crystal  space group  observed  method  remark  formation energy [eV/atom]
intermetallic U2Hf  P6/mmm  -  PBEsol  -  0.09
LiLuF4 (lithium lutetium fluoride)  P2/c  -  r²SCAN  doubtful: it includes the strain energy of another functional's geometry  -3.97
PbWO4 (lead tungsten oxide)  I41/amd  PbWO4 (tetragonal, I41/a): formation enthalpy -1121 kJ/mol, or -1.936 eV/atom  vdW-DF2  -  -2.27
intermetallic Fe2Pt3Mn2  C2/m  -  MACE-MPA-0 (machine-learned potential)  not the ground state  -0.22
TiRhCoTl  F-43m  -  WC  doubtful: it includes the strain energy of another functional's geometry  -0.20
LuScNb2Si2 (lutetium scandium niobium silicide)  Ima2  -  PET-OMAD-S (machine-learned potential)  -  -0.67
Nb2ReTe6  C2/m  -  rev-vdW-DF2  -  -0.27
Ba2Al2O5  P4/mmm  -  r²SCAN  -  -3.08